{"compound": "PtSbSe3", "space_group": "No. 12", "method": "vdW-DF2", "average volume per atom [Å^3/atom]": 27.3}
{"compound": "Sr2HfPbO6", "space_group": "No. 83", "method": "MACE-MPA-0 (machine-learned potential)", "incompressibility [GPa]": 133}